First-principles data

| formula | space group | case | method | remark | dNN(Mo), bulk, q = 0 [Å] | q_Löwdin(Mo), bulk, defect charge 0 [e] | Hirshfeld magnetic moment of Mo in the bulk in charge state 0 [μ_B] | defect-induced volume change upon relaxation in the bulk, charge 0 [Å^3] |
|---|---|---|---|---|---|---|---|---|
| SiC | P63mc | substitutional Mo on the Si site at the C core of the basal 90° Shockley partial dislocation, 4H polytype, Burgers vector 1/3⟨1-100⟩, line along ⟨11-20⟩, glide plane (0001), core structure: glide set, with the double-period reconstruction, one defect per 12.3 Å of line | DFT (r2SCAN) | an electronic state is unsure | 2.03 | 0.96 | 1.46 | 7.7 |